A random solid solution of GaTe1−xSex (x = 0.636) (space group P63/mmc, #194) was studied in r2SCAN+rVV10, where its cell volume per atom equals 26.9 Å3/atom.
Within r2SCAN+rVV10 with HSE06 band edges, a selenium vacancy in monoclinic Cd3Se2S (space group Cc, #9) (4a site, fractional coordinates 0.38, 0.08, 0.13, growth limit where the defect forms most readily) is found to have a formation energy (charge +2, Fermi level at VBM) of -0.47 eV, a formation energy (charge 0, Fermi level at VBM) of 1.51 eV, a formation energy (charge -1, Fermi level at VBM) of 3.91 eV and a formation energy (charge -2, Fermi level at VBM) of 5.62 eV.